r2SCAN+rVV10 gives Pt$_2$Co (space group No. 141) (remark: doubtful: it includes the strain energy of another functional's geometry) a formation energy per atom of -0.13 eV/atom.
r2SCAN+D3(BJ)-ATM gives Ga$_3$AuSc$_4$ (space group No. 123) (remark: doubtful: it includes the strain energy of another functional's geometry) a formation energy per atom of -0.72 eV/atom.
DFT (PBEsol) gives Ni$_4$PdCu$_5$La$_2$ (space group No. 65) a formation energy per atom of -0.28 eV/atom.
LAK gives V$_3$Nb$_3$C$_4$ (space group No. 38) a formation energy per atom of -0.17 eV/atom.
r2SCAN+SOC predicts that CdMg$_5$Ir$_8$Si$_2$ (space group No. 38) (remark: doubtful: it includes the strain energy of another functional's geometry) has a formation energy per atom of -0.41 eV/atom.
vdW-DF3-opt1 predicts that ordered Si$_{0.25}$Ge$_{0.75}$ (space group No. 122) (remark: doubtful: it includes the strain energy of another functional's geometry) has a formation energy per atom of 0.01 eV/atom.
PET-MAD-S 1.6+D3(BJ) (machine-learned potential) predicts that Ag$_3$Rb$_3$As$_2$ (space group No. 166) has a formation energy per atom of -0.41 eV/atom.
DFT (LDA) gives Bi$_7$La$_3$ (space group No. 65) (remark: doubtful: it includes the strain energy of another functional's geometry) a formation energy per atom of -0.65 eV/atom.
rMS-RPBEl gives Yb2Ni4SnPb (space group P4/mmm) (remark: doubtful: it includes the strain energy of another functional's geometry) a formation energy per atom of -0.13 eV/atom.
hybrid DFT (HSE06) gives La2InGaO6 (space group P21/c) a formation energy per atom of -2.74 eV/atom.
DFT (r2SCAN) gives RbHI$_2$ (space group No. 140) a formation energy per atom of -1.00 eV/atom.
MS1 gives AlAu$_2$Sr$_2$ (space group No. 43) (remark: doubtful: it includes the strain energy of another functional's geometry) a formation energy per atom of -0.71 eV/atom.
WC gives LaCuAlSi2 (space group I-4m2) (remark: doubtful: it includes the strain energy of another functional's geometry) a formation energy per atom of -0.51 eV/atom.
r2SCAN+D3(BJ) predicts that GaAlBaSe$_4$ (space group No. 40) has a formation energy per atom of -1.40 eV/atom.
DFT (PBEsol) predicts that Al$_2$Ga$_2$In$_2$AsSb$_5$ (space group No. 1) has a formation energy per atom of -0.12 eV/atom.
DFT (PBEsol) gives NbVNi6 (space group P-6m2) a formation energy per atom of -0.27 eV/atom.
PET-OMAD-S (machine-learned potential) predicts that InNbTi$_2$ (space group No. 225) has a formation energy per atom of -0.13 eV/atom.
vdW-DF-cx gives MoTaHf$_2$Si$_2$ (space group No. 26) (remark: doubtful: it includes the strain energy of another functional's geometry) a formation energy per atom of -0.76 eV/atom.
MACE-MPA-0 (machine-learned potential) gives HfZrTi2Nb4Ge4 (space group Amm2) a formation energy per atom of -0.59 eV/atom.
DFT (r2SCAN) gives Sc$_4$YMg (space group No. 123) a formation energy per atom of 0.02 eV/atom.
DFT (PBEsol) predicts that Sn$_2$SiGe$_3$Se$_{12}$ (space group No. 1) has a formation energy per atom of -0.24 eV/atom.
r2SCAN+D3(BJ) predicts that Ga$_2$AlSe$_3$ (space group No. 2) has a formation energy per atom of -0.74 eV/atom.
DFT (PBEsol) gives WNb$_2$Si$_2$ (space group No. 127) a formation energy per atom of -0.56 eV/atom.
DFT (r2SCAN) gives AuAg$_3$K$_4$C$_8$ (space group No. 69) a formation energy per atom of 0.24 eV/atom.